Crystal, System, Theory, Remark, Harmonic wavenumber (intensity-weighted mean) [cm-1], Harmonic wavenumber with D in place of H [cm-1]
"hydroxylated α-cristobalite SiO2(101) (single silanols, 4.9 OH/nm²)", "band of the symmetric N-C stretch of CH3 bonded to N (3 modes per cell) at the reacting site after the step Zn-O-H* + Hf(NMe2)4 → Zn-O-Hf(NMe2)3* + HNMe2 (earlier: ZnMe2 binds at O-H and loses Me as CH4, then H2O replaces the grafted group's Me with OH, releasing CH4), lateral cell size 1.6 nm²", r²SCAN+rVV10, such values missed their lab check in r2SCAN+rVV10; the product may have lower forms, 962, 829